Simulation summary

AMSET without the carriers' screening of phonons (r²SCAN's bands fitted to HSE06's, with spin-orbit coupling) predicts that Ca2PbSnTe4 [R-3m] (temperature: 900, bands: hse06, carriers: holes, doping: 19) has a p-type carrier mobility at 900 K computed with AMSET of 9 cm2/V·s, a hole mobility μ_h at 900 K along the second-highest-mobility axis (AMSET) of 10 cm2/V·s, a ratio of POP to total scattering rate for holes in the pristine crystal at T = 900 K of 99 %, a Fröhlich scattering rate for holes in the pristine material at 900 K of 361.8 per ps, an AMSET-calculated mobility at 900 K for a hole concentration of 10¹⁹ cm⁻³ of 8 cm2/V·s and a σ (p = 10¹⁹ cm⁻³, 900 K, AMSET) of 13 S/cm.
AMSET without the carriers' screening of phonons (r²SCAN's bands fitted to HSE06's, with spin-orbit coupling) predicts that BaIn2Sb4 [#62] (temperature: 900, bands: hse06, carriers: holes, doping: 19) has a p-type carrier mobility at 900 K computed with AMSET of 16 cm2/V·s, a hole mobility μ_h at 900 K along the second-highest-mobility axis (AMSET) of 17 cm2/V·s, a ratio of POP to total scattering rate for holes in the pristine crystal at T = 900 K of 98 %, a Fröhlich scattering rate for holes in the pristine material at 900 K of 135.1 per ps, an AMSET-calculated mobility at 900 K for a hole concentration of 10¹⁹ cm⁻³ of 15 cm2/V·s and a σ (p = 10¹⁹ cm⁻³, 900 K, AMSET) of 29 S/cm.
AMSET without the carriers' screening of phonons (r²SCAN's bands fitted to HSE06's, with spin-orbit coupling) predicts that chalcopyrite BeSnP2 has a p-type carrier mobility at 900 K computed with AMSET of 59 cm2/V·s, a peak thermoelectric power factor (PF) for holes calculated with AMSET at 900 K of 61.1 μW/(cm K²), a Seebeck coefficient calculated with AMSET at 900 K and a hole concentration of 10¹⁹ cm⁻³ of 454 uV/K, a p-type zT_max at 900 K for an assumed κ_lat of 1.82, a hole mobility μ_h at 900 K along the second-highest-mobility axis (AMSET) of 60 cm2/V·s and a Fröhlich scattering rate for holes in the pristine material at 900 K of 58.6 per ps.
AMSET without the carriers' screening of phonons (r²SCAN's bands fitted to HSE06's, with spin-orbit coupling) predicts that Mg2TaN3 [#36] has a p-type carrier mobility at 900 K computed with AMSET of 1 cm2/V·s, a peak thermoelectric power factor (PF) for holes calculated with AMSET at 900 K of 6.8 μW/(cm K²), a Seebeck coefficient calculated with AMSET at 900 K and a hole concentration of 10¹⁹ cm⁻³ of 594 uV/K, a p-type zT_max at 900 K for an assumed κ_lat of 0.51, a hole mobility μ_h at 900 K along the second-highest-mobility axis (AMSET) of 1 cm2/V·s and a Fröhlich scattering rate for holes in the pristine material at 900 K of 366.9 per ps.
AMSET without the carriers' screening of phonons (r²SCAN's bands fitted to HSE06's, with spin-orbit coupling) gives TlBSe3 [#9] a p-type carrier mobility at 900 K computed with AMSET of 2 cm2/V·s, a peak thermoelectric power factor (PF) for holes calculated with AMSET at 900 K of 2.7 μW/(cm K²), a Seebeck coefficient calculated with AMSET at 900 K and a hole concentration of 10¹⁹ cm⁻³ of 466 uV/K, a p-type zT_max at 900 K for an assumed κ_lat of 0.22, a hole mobility μ_h at 900 K along the second-highest-mobility axis (AMSET) of 2 cm2/V·s and a Fröhlich scattering rate for holes in the pristine material at 900 K of 747.4 per ps.